DD-PBE0 on HSE06 geometries predicts that F_i–S_O in alpha-quartz silicon(IV) oxide (charge 0, spin 1/2, about C1 symmetry, nucleus: O with 2 Si at 1.61 to 1.62 Å, 2.89 Å from the atom with the most spin) has an isotropic hyperfine interaction with the oxygen-17 nucleus of -10.6 MHz, an anisotropic ¹⁷O hyperfine coupling constant b (A∥ = a + 2b) of -4.73 MHz, a ¹⁷O quadrupole coupling constant of -5.12 MHz and a site spin magnetisation (Voronoi-cell integration) of 0.029 electrons.

r2SCAN meta-GGA gives the Sn_La defect in A-lanthanum(III) oxide (total spin moment of 1 μB in the 0 charge state and 0 μB in the -1 charge state) (remark: one charge is never the lowest (negative U); such energies were too low in their lab check) a classical (Franck-Condon) emission energy for radiative electron capture at charge 0 of 1.05 eV and an E_opt (vertical), electron photoionization to the conduction band from charge -1 of 3.31 eV.

ωB97X-D3(BJ) gives the gas-phase insertion TaH3Cp2 + SiF2 → TaH2(SiHF2)Cp2 a Ta–H bond distance (reacting bond, first reactant) of 1.77 Å, a Mayer bond index for the Ta-H bond that reacts in the first reactant of 0.92 and a q_Hirshfeld(Ta) in the first reactant of 0.25 e.

r2SCAN+rVV10 gives cation-codoped polar orthorhombic ZrO2 containing Ge (6.25% of cation sites) and Ce (6.25% of cation sites) (0 GPa, Zr28Ge2Ce2O64 quasirandom supercell, single configuration) (remark: not checked against measurements) a lattice parameter a of 5.307 Å, a cell length b of 5.080 Å and a c of 5.093 Å.